{"compound": "4H-SiC", "system": "vacancy on the carbon sublattice next to a vanadium-on-silicon substitution, on the hexagonal site of C and the quasi-cubic site of Si, magnetic moment 0 μB at charge -1 and 1 μB at charge -2, metastable configuration at charge -1", "method": "hybrid DFT (HSE06)", "remark": "may be a broken-symmetry spin state; a lower electronic state was found", "mass-weighted displacement ΔQ between the charge states (-1/-2) [amu^½ Å]": 1.16, "largest displacement of an atom between the charge states (-1/-2) [Å]": 0.12}
{"compound": "Si0.5Ge0.5(100)-(2×1) surface, each dimer atom capped by one Cl", "system": "etch step (*Ge)2(*GeCl)SiCl + Cl(g) → (*Ge)2SiCl2 + *GeCl• (Cl• breaking the Si-Ge dimer bond, from the Si side), initial Si site coordination: 1 Cl at 2.04 Å + 3 Ge at 2.38/2.39/2.46 Å, A_cell = 1.22 nm²", "method": "HSE06-D3(BJ)//r²SCAN+rVV10", "remark": "not checked against measurements; one random arrangement of the alloy; without the halogen atom's spin-orbit coupling", "adsorption energy before reaction (negative if bound) [eV]": -0.20, "reaction energy (from the separated reactants to the product) [eV]": -1.86}
{"compound": "elementary step CH3CH2OH* → CH3CHOH* + H* on Mo(110) precovered with 2.3 cyclopentadienyl groups per nm²", "system": "simulation cell of 1.75 nm² in the surface plane", "method": "RPBE//rev-vdW-DF2", "reverse activation barrier from the separately adsorbed products [eV]": 1.13}
{"compound": "α-quartz GeO2", "space_group": "P3121", "system": "Hf on Ge's site next to interstitial H, charge 0, spin 1/2, about C1 symmetry, nucleus: O with 2 Ge at 1.73 to 1.80 Å, 1.8 Å from the atom with the most spin", "method": "PBEsol on HSE06 geometries", "remark": "this charge is never the stable one", "isotropic ¹⁷O hyperfine coupling a [MHz]": -88.8, "axial ¹⁷O hyperfine coupling b (A∥ = a + 2b) [MHz]": -22.9, "quadrupole coupling eQVzz/h of ¹⁷O [MHz]": -6.55, "net spin on the atom (in its Voronoi cell) [electrons]": 0.148}
{"compound": "clean hexagonal La2O3(0001)", "system": "ordered monolayer of C6H6O (R-OH → RO* + H*, R = phenyl, H* on a surface anion), molecules packed at 3.74 per nm², 2 to a cell", "method": "BEEF-vdW on rev-vdW-DF2 geometries", "remark": "this kind of calculation missed its lab check; such changes were mostly too negative; includes a rearrangement of the surface", "change in work function on coating (the step in the vacuum level, with no band bending) [eV]": -0.60}
{"compound": "second transition state in the aqueous cleavage of the Si-C bond of SiF3-CH2NH2 (a cluster model of a low-k film, as made or after a plasma) by acid hydrolysis with H3O⁺", "system": "3 further explicit waters, etchant at 1 mol/L, associative path; at this point: Si-C breaks and H transfer", "method": "B3LYP-D4/C-PCM", "Si-C distance (bond to the leaving group) [Å]": 2.315, "magnitude of the imaginary frequency [cm-1]": 1476}
{"compound": "zircon-type HfSiO4", "system": "cobalt-on-hafnium substitution, charge 0, spin 5/2, about Cs symmetry, nucleus: Hf with 8 O at 2.08 to 2.28 Å, 3.84 Å from the atom with the most spin", "method": "hybrid DFT (HSE06)", "net spin on the atom (in its Voronoi cell) [electrons]": -0.010, "net p spin on the atom (in its PAW sphere) [electrons]": -0.001, "net d spin on the atom (in its PAW sphere) [electrons]": -0.010}
{"compound": "RuAl", "space_group": "Pm-3m", "system": "Ga migration by the vacancy mechanism, on Al's site, paired with a vacancy of Al", "method": "optB86b-vdW on r²SCAN geometries", "remark": "not checked against measurements; a structure wasn't relaxed in its final electronic state; an upper bound; activation energies built on it missed their lab check", "migration barrier (in all three dimensions) [eV]": 3.03, "top of the highest hop in which the guest moves (above the lowest guest-vacancy pair) [eV]": 2.76}